DFT results

Task: estimate the B3LYP-D4/C-PCM result for the second transition state in the aqueous cleavage of the Si-O bond of Si(CH3)-O at a corner of the cage Si4O6, whose other corners bear H (a cluster model of a low-k organosilicate) by OH⁻ (3 further explicit waters, etchant at 1 mol/L, associative path; at this point: Si-O breaks).
Answer: Si-O bond distance (bond to the leaving group) 2.112 Å and absolute value of the imaginary frequency 133 cm⁻¹

Q: What does ωB97M-V//ωB97X-D3(BJ) give for gaseous SeMe(CF3) (name: methyl(trifluoromethyl)selenium)?
A: The Se 4p contribution to the orbital occupied by the extra electron in the fragmented anion is 93 % and the rms radius of the added electron's orbital after fragmentation of the anion is 1.5 Å.

Q: What does ωB97M-V/SMD//B3LYP-D4 give for the fourth transition state in the aqueous cleavage of the Si-Ge bond of SiH2F-GeH3 (a cluster model of SiGe) by F⁻ (3 further explicit waters, etchant at 1 mol/L, associative path; at this point: H transfer)?
A: The partial charge on the central Si from IAO population analysis is 1.44 e and the leaving-germanium IAO charge is -0.14 e.

Task: estimate the HSE06 ΔSCF on r²SCAN+rVV10 geometries result for a C atom (in C4H10O3P; bonded to 2 H, C and P) of reacted BuPO3H2 (split into C4H10O3P (on Si) and H (on O)) on SiO2 (amorphous, dried, strained and exposed Si, free OH: 1.4/nm²) (surface concentration Γ = 0.69 nm⁻²) (remark: not checked against measurements; one small patch, and a learned potential made the glass; the surface is metastable, as it has a lower form; other products may be lower).
Answer: core-level C 1s binding-energy shift (relative to C bonded to 2 H, C and P in gaseous BuPO3H2) 0.26 eV

Q: What does r²SCAN+rVV10//rev-vdW-DF2 give for the reaction Sc(MeCp)2* → Sc(MeCp)* + (MeCp)* on Al/Sc-terminated Al3Sc(111) (remark: the same calculation in rev-vdW-DF2 missed its lab check; DFT didn't follow the whole path)?
A: The forward barrier Ea,fwd, referenced to the adsorbed reactant is 0.64 eV.

Task: estimate the PBE0-D3(BJ) result for gaseous SnF4(SMe2).
Answer: total dipole moment 7.08 D, highest occupied molecular orbital (HOMO) energy -8.72 eV, calculated H-L gap 6.50 eV, zero point energy 225.7 kJ mol⁻¹, S°_298 458 J/(mol K) and harmonic ν̃ of the most intense IR band 224 cm⁻¹

Q: What does RPBE give for interstitial Hf in HfSi (Pnma) (remark: the same calculation in r2SCAN missed its lab check on diffusion in compounds; its lowest form is Hf on Si's site plus Si interstitial; a lower path may exist)?
A: The activation energy for migration along [001] is 1.86 eV, the c-axis diffusion activation energy Q, E_f + Em, stoichiometric composition at 300 °C is 9.23 eV and the migration energy along c, referenced to the lowest-energy metastable state on the migration path is 0.30 eV.

Q: What does binary-encounter-Bethe (BEB) theory on Hartree-Fock orbitals with an ωB97M-V threshold give for gaseous ZrH2 (name: zirconium dihydride) (remark: not checked against measurements; Hartree-Fock's electronic state may differ from DFT's)?
A: The total electron ionization cross section at 50 eV is 7.00 Å², the total electron ionization cross section at 70 eV is 6.84 Å², the total electron ionization cross section at 100 eV is 6.28 Å², the total electron ionization cross section at 200 eV is 4.65 Å², the total electron ionization cross section at 500 eV is 2.61 Å² and the total electron ionization cross section at 1000 eV is 1.56 Å².

Task: estimate the r²SCAN+rVV10 result for the reaction Si-O + H2O → Si-OH + H-O of one molecule with one Si-O bond in non-crystalline HfSiO4 (for one representative 1.62 Å Si–O bond, attacked Si coordinated by 4 O, leaving O by 2 Si, Si–O–Si angle 140°) (remark: this method missed its lab check on reaction energies; a learned potential made the glass; other bonds change too; the search is unsure in glasses with a metal).
Answer: net reaction energy E_rxn (reference: molecule in vacuum and empty glass matrix, negative values favorable) 0.12 eV

Q: What does r2SCAN give for an Ag atom occupying an Cu site in amorphous Cu50Ta50 (mean of the per-site values) (remark: this method missed its lab check; a learned potential made the glass; only 2 sites gave a value; sites were chosen for an easy hop of the host's atom)?
A: The Q − Q_self for the vacancy hop, with Cu as the self-diffusing atom (barrier difference less binding) is -0.39 eV.

Q: What does r²SCAN+rVV10 give for perovskite (SrTiO3)_8 containing 3 substitutional Ca at Sr positions (single quasi-random supercell, zero stress) (remark: not checked against measurements; the perovskite cell's tilts and polarity may come from its cation order)?
A: The excess energy over a mechanical mixture of 0.625 perovskite SrTiO3 and 0.375 perovskite CaTiO3 is 69.5 meV per formula unit.

Task: estimate the G₀W₀@r²SCAN + r²SCAN relaxation energies result for C_Si in α-silicon nitride (6c Wyckoff site, 4 N neighbors, mean distance 1.74 Å) (remark: the host's gap may be too narrow; not converged with the cell's size; not checked against measurements).
Answer: acceptor ionization energy (0/-) 4.96 eV and (-/2-) double acceptor level above the valence band 5.17 eV

Q: What does r²SCAN with HSE06 band edges give for Fe_i in 4H-silicon carbide (remark: a lower state may be missing; such peaks were too low in GaN)?
A: The luminescence band maximum for radiative capture of a hole by the defect with charge 0 is 1.23 eV.

Q: What does r²SCAN+rVV10 give for a short-circuited Ru(0001)/HfO2(001)/Ru(0001) capacitor with a polar Pca2_1 film (abrupt-interface single-domain slab with 8 cation planes, film lattice imposed in plane on hcp Ru, zero of polarization at cubic fluorite) (remark: not checked against measurements; the electrode is strained by up to 6.4%)?
A: The electric field across the film thickness (negative when opposing the polarisation) is 1.3 MV/cm.

Q: What does PBE0-D3(BJ)//ωB97X-D3(BJ) give for the gas-phase DEA reaction HfCl3(NH2) + e⁻ → HfCl2(NH2) + Cl⁻ (remark: not checked against measurements)?
A: The thermodynamic threshold (T = 0 K) is 1.70 eV.

Task: estimate the B3LYP-D4/C-PCM result for the first transition state in the aqueous cleavage of the Si-O bond of Si(CH(CH3)2)(OH)2-OSiH3 (a cluster model of a low-k film or a silane's monolayer) by acid hydrolysis with H3O⁺ (3 further explicit waters, etchant at 1 mol/L, associative path; at this point: Si-O forms and 2 H transfers).
Answer: Si-O bond distance (bond to the leaving group) 1.819 Å, absolute value of the imaginary frequency 418 cm⁻¹, Si-O distance (forming bond) 2.044 Å and bond angle between the attacking and departing groups 171 degrees